First-principles data

1. Sn-substituted Pca2₁ HfO$_{2}$, 6.25% of cation sites, epitaxially strained to the (001) plane of the polar phase at 0% biaxial strain, in its own lowest-energy orientation, single Hf$_{30}$Sn$_{2}$O$_{64}$ SQS: r2SCAN+rVV10 mean net Bader charge of Sn 2.60 e, mean net Bader charge of Hf 2.73 e, mean net Bader charge of O -1.36 e